DFT results

* ordered Ga0.5Al0.5P0.25Sb0.5As0.25 in Pmm2: HSEsol alloy formation enthalpy from the Pmm2 parent compounds Ga2Al2PAs3 and Ga2Al2PSb3 28.42 meV/atom